DFT results

tetragonal MgAu2Al (#139) was studied in LAK (remark: doubtful: it includes the strain energy of another functional's geometry), where its ΔE_mix vs. I4/mmm Mg3Al and I4/mmm Au3Al equals -353.5 meV atom⁻¹.
Within EAM (force field), orthorhombic Mg2AuAl (#69) (remark: doubtful: it relaxed to a cell whose proportions differ from the given one's by over 8%) is found to have a ΔE_mix vs. I4/mmm Mg3Al and I4/mmm Au3Al of 107.7 meV atom⁻¹.